DFT results

[r²SCAN] Rh interstitial in a-Al2SiO5, charge +2, mean over cells' lowest sites (remark: this method missed its lab check; a learned potential made the glass): distance between Rh and the closest atom = 1.97 Å